Computed values

| Formula | Symmetry | System | Method | Remark | Result |
|---|---|---|---|---|---|
| Co2Fe7 | #164 | (10-10) slab, 10.3 Å film | LDA | doubtful: it includes the strain energy of another functional's geometry | γ_surf 3.74 J/m2 |
| ordered Cs0.5Rb0.5BrF | #107 | - | r²SCAN | - | calculated energy band gap 2.72 eV |
| ClLaO2Pb | #11 | Zr at the La position, 1 in 6 | r²SCAN+rVV10 | doubtful: it includes the strain energy of another functional's geometry | ΔE_sub 2.23 eV |
| HIOPb | - | P at the O position in a sheet, 25% P | r²SCAN | doubtful | work function φ 4.79 eV |